DFT results

Task: estimate the r2SCAN+rVV10 result for tetragonal RuLa3Te2 (space group I4/mmm, tetragonal).
Answer: second-order elastic constant C11 75.6 GPa, second-order elastic constant C12 53.5 GPa, second-order elastic constant C13 27.0 GPa, second-order elastic constant C33 114 GPa, second-order elastic constant C44 23.3 GPa and second-order elastic constant C66 46.3 GPa

Q: What does r²SCAN give for tetragonal NiYSiN (space group P4/nmm, tetragonal)?
A: The second-order elastic constant C11 is 225 GPa, the second-order elastic constant C12 is 114 GPa, the second-order elastic constant C13 is 120 GPa, the second-order elastic constant C33 is 339 GPa, the second-order elastic constant C44 is 106 GPa and the second-order elastic constant C66 is 82.7 GPa.

Q: What does r²SCAN give for orthorhombic ordered Cs0.5Rb0.5C (space group Pnma, orthorhombic)?
A: The second-order elastic constant C44 is 5.9 GPa, the second-order elastic constant C55 is 7.4 GPa and the second-order elastic constant C66 is 6.3 GPa.

Q: What does r²SCAN give for orthorhombic PtAgPS2 (space group Cmc2_1, orthorhombic)?
A: The second-order elastic constant C11 is 163 GPa, the second-order elastic constant C12 is 91.4 GPa, the second-order elastic constant C13 is 55.4 GPa, the second-order elastic constant C22 is 164 GPa, the second-order elastic constant C23 is 70.8 GPa and the second-order elastic constant C33 is 227 GPa.

Task: estimate the r2SCAN+rVV10 result for CoSc6Br10 (space group P-1).
Answer: second-order elastic constant C24 -2.6 GPa, second-order elastic constant C25 -1.4 GPa, second-order elastic constant C26 -4.7 GPa, second-order elastic constant C34 -6.9 GPa, second-order elastic constant C35 -4.8 GPa and second-order elastic constant C36 -0.8 GPa

Task: estimate the r2SCAN+rVV10 result for black P.
Answer: second-order elastic constant C44 3.0 GPa, second-order elastic constant C55 62.8 GPa and second-order elastic constant C66 16.1 GPa

Q: What does r²SCAN give for Li4Al3Ge3O12Cl (space group P-43n)?
A: The second-order elastic constant C11 is 80.9 GPa, the second-order elastic constant C12 is 42.0 GPa and the second-order elastic constant C44 is 40.5 GPa.

Q: What does r²SCAN give for rhombohedral Sn4Pd2Ir (space group R-3m, rhombohedral)?
A: The second-order elastic constant C11 is 157 GPa, the second-order elastic constant C12 is 104 GPa, the second-order elastic constant C13 is 76.5 GPa, the second-order elastic constant C33 is 187 GPa, the second-order elastic constant C44 is 48.4 GPa and the second-order elastic constant C14 is 3.3 GPa.

Task: estimate the r2SCAN+U result for orthorhombic V2SiO4 (space group Pnma, orthorhombic).
Answer: second-order elastic constant C11 193 GPa, second-order elastic constant C12 93.7 GPa, second-order elastic constant C13 113 GPa, second-order elastic constant C22 199 GPa, second-order elastic constant C23 115 GPa and second-order elastic constant C33 274 GPa

Q: What does r²SCAN give for tetragonal PdNiSc2 (space group P4/mmm, tetragonal)?
A: The second-order elastic constant C11 is 178 GPa, the second-order elastic constant C12 is 84.3 GPa, the second-order elastic constant C13 is 92.4 GPa, the second-order elastic constant C33 is 174 GPa, the second-order elastic constant C44 is 47.3 GPa and the second-order elastic constant C66 is 40.0 GPa.

Q: What does r²SCAN give for La2ScAlO (space group P4/mmm)?
A: The second-order elastic constant C11 is 137 GPa, the second-order elastic constant C12 is 7.2 GPa, the second-order elastic constant C13 is 62.7 GPa, the second-order elastic constant C33 is 133 GPa, the second-order elastic constant C44 is 49.8 GPa and the second-order elastic constant C66 is 15.7 GPa.

Q: What does r²SCAN give for monoclinic RuFeP4 (space group P2/m, monoclinic)?
A: The second-order elastic constant C44 is 107 GPa, the second-order elastic constant C55 is 191 GPa, the second-order elastic constant C66 is 202 GPa, the second-order elastic constant C15 is -11.2 GPa, the second-order elastic constant C25 is -7.7 GPa and the second-order elastic constant C35 is 21.7 GPa.